We ran harmonic transition-state theory on rev-vdW-DF2 on the surface reaction cyclo[C(CH2)CHCHCHCH](ads) → cyclo[C(CH)CHCHCHCH](ads) + H(ads) on Rh(100) (remark: this method missed its lab check on barriers) and found that its log₁₀ of the forward rate constant kf (s⁻¹) at 200 °C is 5.6, its log₁₀ of the forward rate constant kf (s⁻¹) at 300 °C is 6.9, its log₁₀ of the forward rate constant kf (s⁻¹) at 400 °C is 7.8, its log10 of the reverse rate coefficient in s⁻¹ per surface site at 300 °C, for unit coverages of the reacting species is 7.9 and its log10 of the reactive sticking probability at 300 °C is 0.0.
When scission of surface-bound Ir(C2H4)2 into surface-bound Ir(C2H4) and C2H4 on Ir(100) is calculated with harmonic transition-state theory on optB88-vdW//rev-vdW-DF2 (remark: the same calculation in rev-vdW-DF2 missed its lab check on barriers; a bond is so stretched that an adsorbate may be little more than its pieces), the log₁₀ of the forward rate constant kf (s⁻¹) at 200 °C is 10.9, the log₁₀ of the forward rate constant kf (s⁻¹) at 300 °C is 11.2 and the log₁₀ of the forward rate constant kf (s⁻¹) at 400 °C is 11.4.
We ran harmonic transition-state theory on r2SCAN+rVV10//rev-vdW-DF2 on HCHO* → CH2* + O* on Ru(0001) already carrying 9.8 × 10¹⁴ CO/cm² (surface cell area 1.02 nm²) (remark: the same calculation in rev-vdW-DF2 missed its lab check on clean surfaces' barriers) and found that its log₁₀ of the forward rate constant kf (s⁻¹) at 200 °C is 2.1, its log₁₀ of the forward rate constant kf (s⁻¹) at 300 °C is 3.9, its log₁₀ of the forward rate constant kf (s⁻¹) at 400 °C is 5.1 and its log10 of the reverse rate coefficient in s⁻¹ per surface site at 300 °C, for unit coverages of the reacting species is -3.4.
We ran harmonic transition-state theory on RPBE//rev-vdW-DF2 on the reaction Ti(CH3CH(CH3)O)4* → Ti(CH3CH(CH3)O)3(CH3C(CH3)O)* + H* on Si-terminated C54-TiSi2(111) (remark: DFT didn't follow the whole path; the reactant is unbound in this method, so this means little) and found that its log₁₀ of the forward rate constant kf (s⁻¹) at 200 °C is -3.4, its log₁₀ of the forward rate constant kf (s⁻¹) at 300 °C is -0.7 and its log₁₀ of the forward rate constant kf (s⁻¹) at 400 °C is 1.2.
When the reaction of adsorbed Si2H6 with adsorbed chlorine to form adsorbed SiH3SiH2 and adsorbed HCl on Ni/Si-terminated NiSi(111) carrying 6.9 preadsorbed Cl atoms per nm² (surface cell area 1.16 nm²) is calculated with harmonic transition-state theory on RPBE//rev-vdW-DF2 (remark: the layer rearranges into a higher form than its reference, and a lower one may exist; the surface itself rearranges), the 200 °C forward rate constant per site at unit coverages, log10(k/s⁻¹) is -1.4, the 300 °C forward rate constant per site at unit coverages, log10(k/s⁻¹) is 1.0 and the 400 °C forward rate constant per site at unit coverages, log10(k/s⁻¹) is 2.6.
When the formation of Si(CH3)3* and H* from SiH(CH3)3* on the Mo(110) slab with Cp preadsorbed at a surface density of 2.3 nm⁻² (surface cell area 1.75 nm²) is calculated with harmonic transition-state theory on optB88-vdW//rev-vdW-DF2 (remark: the same calculation in rev-vdW-DF2 missed its lab check on clean surfaces' barriers; an adsorbed state may be short-lived; may be too fast, as any rise to the separated fragments isn't counted), the log₁₀ of the forward rate constant kf (s⁻¹) at 200 °C is 10.6, the log₁₀ of the forward rate constant kf (s⁻¹) at 300 °C is 10.8 and the log₁₀ of the forward rate constant kf (s⁻¹) at 400 °C is 10.9.
When the reaction Al(CH3)Cl* → Al(CH3)* + Cl* on Al/Cu-terminated η2-CuAl(001) (axes b < c < a) is calculated with harmonic transition-state theory on optB88-vdW//rev-vdW-DF2 (remark: the same calculation in rev-vdW-DF2 missed its lab check on barriers), the log₁₀ of the forward rate constant kf (s⁻¹) at 200 °C is 7.2, the log₁₀ of the forward rate constant kf (s⁻¹) at 300 °C is 8.2, the log₁₀ of the forward rate constant kf (s⁻¹) at 400 °C is 8.9 and the log10 of the reverse rate coefficient in s⁻¹ per surface site at 300 °C, for unit coverages of the reacting species is 7.9.
We ran harmonic transition-state theory on RPBE//rev-vdW-DF2 on the elementary step MoO2Cl2* → MoOCl2* + O* on the Si termination of tetragonal MoSi2(112) at 5.6 nm⁻² I precoverage (surface cell area 1.24 nm²) (remark: the surface itself rearranges; the layer rearranges into a higher form than its reference, and a lower one may exist; the search may have missed a lower arrangement of the layer; may be too fast, as any rise to the separated fragments isn't counted; the reactant is unbound in this method, so this means little) and found that its log₁₀ of the forward rate constant kf (s⁻¹) at 200 °C is 7.4, its log₁₀ of the forward rate constant kf (s⁻¹) at 300 °C is 8.4 and its log₁₀ of the forward rate constant kf (s⁻¹) at 400 °C is 9.1.